Q: What does r²SCAN-D4/SMD//B3LYP-D4 give for the wet-etch step in which HF in water breaks the Al-F bond of AlF$_2$(H$_2$O)$_3$-F (3 extra explicit H2O, [etchant] = 1 M, incoming ligand coordinates to the metal first) (remark: this method missed its lab check)?
A: The Gibbs energy ΔG of the post-reactive complex relative to the reactants at infinite separation (25 °C) is -15.4 kJ/mol.

Q: What does ωB97M-V/SMD//B3LYP-D4 give for water-induced splitting of the B(OH)$_2$-OSi(OH)$_3$ cluster (borosilicate glass model) at its B-O linkage in aqueous medium (associative pathway in pure water, 2 extra explicit H2O) (remark: this method missed its lab check)?
A: The Gibbs energy ΔG of the post-reactive complex relative to the reactants at infinite separation (25 °C) is 10.7 kJ/mol.

Task: estimate the r²SCAN-D4/SMD//B3LYP-D4 result for the aqueous oxidation of the Ge-Se bond of GeH2(OH)-SeGeH3 (a cluster model of GeSe) by H2O2 (3 further explicit waters, etchant at 1 mol/L, multistep oxidation) (remark: this method missed its lab check).
Answer: Gibbs energy ΔG of the post-reactive complex relative to the reactants at infinite separation (25 °C) -173.6 kJ/mol

Q: What does PBE0-D3(BJ)/SMD//B3LYP-D4 give for the aqueous cleavage of the Ge-Ge bond of Ge(OH)2-Ge on an edge of a ten-atom cage cut from germanium and capped with H, as on a (100) face (a cluster model of germanium) by F⁻ (3 further explicit waters, etchant at 1 mol/L, associative path) (remark: this method missed its lab check)?
A: The Gibbs energy ΔG of the post-reactive complex relative to the reactants at infinite separation (25 °C) is 70.5 kJ/mol.

Task: estimate the LC-ωPBE-D3(BJ)/SMD//B3LYP-D4 result for the aqueous oxidation of the Ge-Si bond of GeH2(SiH3)-SiH3 (a cluster model of SiGe) by H2O2 (6 further explicit waters, etchant at 1 mol/L, multistep oxidation) (remark: this method missed its lab check).
Answer: Gibbs energy ΔG of the post-reactive complex relative to the reactants at infinite separation (25 °C) -387.1 kJ/mol

Q: What does ωB97M-V/SMD//B3LYP-D4 give for the aqueous Si-N bond-breaking etch reaction between two HF molecules and the Si(NHSiH$_3$)$_2$(NH$_2$)-NH$_2$ cluster model of SiN_x (associative mechanism, 3 additional explicit waters, preformed etchant complex at 1 mol/L) (remark: this method missed its lab check)?
A: The Gibbs energy ΔG of the post-reactive complex relative to the reactants at infinite separation (25 °C) is -107.8 kJ/mol.

Q: What does PBE0-D3(BJ)/SMD//B3LYP-D4 give for the aqueous cleavage of the Si-O bond of Si(OSiH3)(OH)2-OH (a cluster model of SiO2) by water (3 further explicit waters, in pure water, associative path) (remark: this method missed its lab check)?
A: The Gibbs energy ΔG of the post-reactive complex relative to the reactants at infinite separation (25 °C) is 4.5 kJ/mol.

Task: estimate the LC-ωPBE-D3(BJ)/SMD//B3LYP-D4 result for the aqueous-phase reaction of OH⁻ with Ge(GeH$_3$)(OH)$_2$-GeH$_3$ (Ge cluster model) that breaks the Ge-Ge bond (6 extra explicit H2O, [etchant] = 1 M, associative pathway) (remark: this method missed its lab check).
Answer: Gibbs energy ΔG of the post-reactive complex relative to the reactants at infinite separation (25 °C) -14.0 kJ/mol

Task: estimate the ωB97M-V/C-PCM//B3LYP-D4 result for HF-mediated scission of the B–N bond in B(NH$_2$)$_2$–NHB(NH$_2$)$_2$ in water (boron nitride cluster model) (3 extra explicit H2O, [etchant] = 1 M, associative pathway) (remark: this method missed its lab check).
Answer: Gibbs energy ΔG of the post-reactive complex relative to the reactants at infinite separation (25 °C) -42.1 kJ/mol

Task: estimate the ωB97M-V/C-PCM//B3LYP-D4 result for F⁻ attack on the Si-Si bond of SiH$_2$-SiH$_2$ in the ring SiH$_2$(SiH$_2$)$_5$ in aqueous solution (amorphous-silicon cluster model) (3 extra explicit H2O, [etchant] = 1 M, associative pathway) (remark: this method missed its lab check).
Answer: Gibbs energy ΔG of the post-reactive complex relative to the reactants at infinite separation (25 °C) -24.2 kJ/mol

Q: What does ωB97M-V/C-PCM//B3LYP-D4 give for F⁻(aq) with NH$_4$⁺(aq) cleaving the Si-Si bond of SiH(OH)-Si on an edge of a ten-atom silicon cluster capped with H modelling a (100) surface (associative mechanism, 3 additional explicit waters, preformed etchant complex at 1 mol/L) (remark: this method missed its lab check)?
A: The Gibbs energy ΔG of the post-reactive complex relative to the reactants at infinite separation (25 °C) is -48.0 kJ/mol.

Task: estimate the r²SCAN-D4/SMD//B3LYP-D4 result for Nb–O bond cleavage in NbO(OH)2-ONbO(OH)2 (a cluster model of Nb2O5) by OH⁻ in aqueous solution (1 M etchant, +3 explicit H2O, hydrolytic cleavage) (remark: this method missed its lab check; includes the metal's uptake of water; the metal may hold too few waters; forms with a further bridge, which can be much lower, were left out).
Answer: Gibbs energy ΔG of the post-reactive complex relative to the reactants at infinite separation (25 °C) -59.0 kJ/mol

Q: What does PBE0-D3(BJ)/SMD//B3LYP-D4 give for the aqueous cleavage of the Ti-O bond of Ti(OH)3-OTi(OH)3 (a cluster model of TiO2) by HF2⁻ (no further explicit waters, etchant at 1 mol/L, a path on which the metal first binds the new group) (remark: this method missed its lab check; includes the metal's uptake of water; the metal may hold too few waters; with so few waters the separated reactants lie too high, so the etchant seems too reactive; forms with a further bridge, which can be much lower, were left out)?
A: The Gibbs energy ΔG of the post-reactive complex relative to the reactants at infinite separation (25 °C) is -27.4 kJ/mol.

Q: What does ωB97M-V/SMD//B3LYP-D4 give for aqueous-phase scission of the tungsten–oxygen bond in WO$_2$(OH)-OWO$_2$OH (a molecular model for WO$_3$) by the F⁻ ion (4 extra explicit H2O, [etchant] = 1 M, incoming ligand coordinates to the metal first) (remark: this method missed its lab check; includes the metal's uptake of water; the metal may hold too few waters; forms with a further bridge, which can be much lower, were left out)?
A: The Gibbs energy ΔG of the post-reactive complex relative to the reactants at infinite separation (25 °C) is -62.1 kJ/mol.

Q: What does LC-ωPBE-D3(BJ)/SMD//B3LYP-D4 give for H$_3$PO$_4$-assisted hydrolysis of the Si–O bond in Si(OH)$_3$-OAl(OH)$_2$(H$_2$O) (aluminum silicate cluster model) in aqueous solution (3 extra explicit H2O, [etchant] = 1 M, associative pathway) (remark: this method missed its lab check; includes the metal's uptake of water; the metal may hold too few waters; forms with a further bridge, which can be much lower, were left out)?
A: The Gibbs energy ΔG of the post-reactive complex relative to the reactants at infinite separation (25 °C) is -10.5 kJ/mol.

Task: estimate the ωB97M-V/SMD//B3LYP-D4 result for the aqueous cleavage of the Si-O bond of SiF3-OSi(OH)3 (a cluster model of SiO2) by HF2⁻ (4 further explicit waters, etchant at 1 mol/L, associative path) (remark: this method missed its lab check).
Answer: Gibbs energy ΔG of the post-reactive complex relative to the reactants at infinite separation (25 °C) -57.5 kJ/mol

Q: What does ωB97M-V/C-PCM//B3LYP-D4 give for aqueous HF$_2$⁻ attack on the In-O bond joining In(OH)$_2$(H$_2$O) and OZn(OH)(H$_2$O)$_2$ in a cluster model of an In/Ga/Zn/Sn oxide like IGZO or ITO (3 extra explicit H2O, [etchant] = 1 M, incoming ligand coordinates to the metal first) (remark: this method missed its lab check; includes the metal's uptake of water; the metal may hold too few waters; forms with a further bridge, which can be much lower, were left out)?
A: The Gibbs energy ΔG of the post-reactive complex relative to the reactants at infinite separation (25 °C) is -51.0 kJ/mol.

Q: What does PBE0-D3(BJ)/SMD//B3LYP-D4 give for the breaking of the Si-O bond in a cluster model of SiO$_2$, Si(OSiH$_3$)F$_2$-OSiH$_3$, on reaction with HF$_2$⁻ in the aqueous phase (1 explicit waters beyond the reactants, c(etchant) = 1 mol/L, associative) (remark: this method missed its lab check; with so few waters the separated reactants lie too high, so the etchant seems too reactive)?
A: The Gibbs energy ΔG of the post-reactive complex relative to the reactants at infinite separation (25 °C) is -3.5 kJ/mol.

Task: estimate the PBE0-D3(BJ)/SMD//B3LYP-D4 result for the aqueous cleavage of the Ge-Ge bond of Ge(GeH3)(OH)2-GeH3 (a cluster model of germanium) by F⁻ (4 further explicit waters, etchant at 1 mol/L, associative path) (remark: this method missed its lab check).
Answer: Gibbs energy ΔG of the post-reactive complex relative to the reactants at infinite separation (25 °C) 50.5 kJ/mol

Task: estimate the LC-ωPBE-D3(BJ)/SMD//B3LYP-D4 result for Ge-Si bond oxidation by H$_2$O$_2$ + HCl in water (SiGe, cluster model Ge(SiH$_3$)$_2$(OH)-SiH$_3$) (1 mol dm⁻³ preassociated etchant, 3 further water molecules treated explicitly, oxidation in more than one elementary step) (remark: this method missed its lab check).
Answer: Gibbs energy ΔG of the post-reactive complex relative to the reactants at infinite separation (25 °C) -437.1 kJ/mol

Task: estimate the r²SCAN-D4/SMD//B3LYP-D4 result for aqueous-phase scission of the silicon–germanium bond in Si(GeH$_3$)(OH)$_2$-GeH$_3$ (a molecular model for SiGe) by the F⁻ ion (4 extra explicit H2O, [etchant] = 1 M, associative pathway) (remark: this method missed its lab check).
Answer: Gibbs energy ΔG of the post-reactive complex relative to the reactants at infinite separation (25 °C) -75.0 kJ/mol

Q: What does ωB97M-V/SMD//B3LYP-D4 give for the aqueous cleavage of the Si-O bond of Si(SiH3)3-OH (a cluster model of silicon) by F⁻ (3 extra explicit H2O, [etchant] = 1 M, associative pathway) (remark: this method missed its lab check)?
A: The Gibbs energy ΔG of the post-reactive complex relative to the reactants at infinite separation (25 °C) is 82.9 kJ/mol.

Task: estimate the r²SCAN-D4/SMD//B3LYP-D4 result for the aqueous cleavage of the Si-O bond of SiF-O at a corner of the cage Si4O6, whose other corners bear H (a cluster model of SiO2) by water (helped by H3PO4) (3 extra explicit H2O, [etchant] = 1 M, associative pathway) (remark: this method missed its lab check).
Answer: Gibbs energy ΔG of the post-reactive complex relative to the reactants at infinite separation (25 °C) -74.2 kJ/mol

Task: estimate the PBE0-D3(BJ)/SMD//B3LYP-D4 result for the wet-etch step in which HF cleaves the Si-O bond of Si(CH$_2$OH)(OH)$_2$-OSiH$_3$, a cluster representing a low-κ film or a silane monolayer, in aqueous solution (3 extra explicit H2O, [etchant] = 1 M, associative pathway) (remark: this method missed its lab check).
Answer: Gibbs energy ΔG of the post-reactive complex relative to the reactants at infinite separation (25 °C) 8.1 kJ/mol